Computed values

| crystal | case | functional | remark | result |
|---|---|---|---|---|
| a free-standing (111) film of 5 cation layers cut from monoclinic (P21/c) ZrO2 | with 3 HCl taken up on each face per 49 Å² cell | r2SCAN+rVV10 | not checked against measurements | mean bond length of Cl bound to 1 cation (at the surface) 2.52 Å; mean Bader charge of Cl bound to 1 cation (at the surface) -0.69 e; mean bond length of Cl bound to 2 cations (at the surface) 2.71 Å; mean Bader charge of Cl bound to 2 cations (at the surface) -0.69 e; mean bond length of O bound to 3 cations (at the surface) 2.11 Å; mean Bader charge of O bound to 3 cations (at the surface) -1.29 e |
| unsupported (110) nanosheet comprising 8 cationic layers of orthorhombic Pca21-Hf$_{0.5}$Zr$_{0.5}$O$_2$ | spontaneous polarization along c, Hf/Zr/Hf/Zr plane sequence, top and bottom surfaces each with 1 HCl added per 37 Å² | r2SCAN+rVV10 | not checked against measurements | mean bond length of Cl bound to 1 cation (at the surface) 2.44 Å; mean Bader charge of Cl bound to 1 cation (at the surface) -0.69 e; mean bond length of O bound to 3 cations (at the surface) 2.10 Å; mean Bader charge of O bound to 3 cations (at the surface) -1.30 e; mean bond length of OH bound to 2 cations (at the surface) 2.19 Å; mean Bader charge of OH bound to 2 cations (at the surface) -0.70 e |